PET-OMat-S (machine-learned potential) predicts that WMoRu5Ir [Amm2] (remark: without LO-TO splitting) has a top zone-centre optical mode of 229 cm⁻¹.

r²SCAN gives Si2 Ti1 V1 [Pmmm, #47] (remark: without LO-TO splitting) a top zone-centre optical mode of 443 cm⁻¹.

GGA-PBEsol predicts that Al5 As6 In1 [P3m1, #156] (+2.4% shear strain between [1-100] and [11-20]) (remark: without LO-TO splitting) has a top zone-centre optical mode of 379 cm⁻¹.

r²SCAN gives orthorhombic perovskite sodium magnesium fluoride (+2.25% biaxial strain in the (001) plane) (remark: without LO-TO splitting) a top zone-centre optical mode of 484 cm⁻¹.

PET-MAD-S 1.6+D3(BJ) (machine-learned potential) predicts that half-Heusler yttrium platinum bismuthide (+2% uniaxial strain along [111]) (remark: without LO-TO splitting) has a top zone-centre optical mode of 161 cm⁻¹.

rVV10 gives Br1 P1 Sn1 [P3m1, #156] (remark: without LO-TO splitting) a top zone-centre optical mode of 289 cm⁻¹.

PET-MAD-S 1.6 (machine-learned potential) gives ordered Cd₀.₈Hg₀.₂Te [R3m, #160] (remark: without LO-TO splitting) a top zone-centre optical mode of 157 cm⁻¹.

GGA-PBEsol predicts that chalcopyrite-type zinc tin antimonide (+1.6% uniaxial strain along [001], other dimensions held) (remark: without LO-TO splitting) has a top zone-centre optical mode of 196 cm⁻¹.